{"compound": "CuLa2CsS4", "space_group": "Cmcm", "method": "r2SCAN+rVV10", "D_calc [g cm⁻³]": 4.65, "ΔE vs. competing phases [meV/atom]": -14, "cohesive energy (E_coh) [eV atom⁻¹]": 5.18}
{"compound": "EuCo2P2", "space_group": "I4/mmm", "method": "r²SCAN", "volume per atom [Å^3/atom]": 15.5}
{"compound": "Tb6OsIr", "space_group": "P21/m", "method": "PBEsol", "remark": "4f moments left out", "net magnetization [Bohr magnetons per atom]": 0.00}
{"compound": "Pd6InPb", "space_group": "Fm-3m", "method": "r²SCAN", "volume per atom [Å^3/atom]": 16.4}
{"compound": "Zn3Se3·8H2O", "space_group": "P21", "method": "r2SCAN+rVV10", "D_calc [g cm⁻³]": 3.02, "ΔE vs. competing phases [meV/atom]": 26, "cohesive energy (E_coh) [eV atom⁻¹]": 3.44}
{"compound": "MnSO4", "space_group": "I41/amd", "method": "r2SCAN+U", "highest magnetic moment on any atom [μ_B]": 4.41, "magnetisation μ0M [T]": 0.00, "min(E_non-FM) − EFM [meV per magnetic atom]": -3, "measured": "MnSO4 (CrVO4 type): ordered moment 4.8 μB (for Mn, neutron diffraction)"}
{"compound": "Mg2Ga", "space_group": "P-62c", "method": "r²SCAN", "net magnetization [Bohr magnetons per atom]": 0.00}
{"compound": "PrI2Br", "space_group": "Cmcm", "method": "HSE06", "remark": "4f levels left out", "calculated band gap [eV]": 3.01}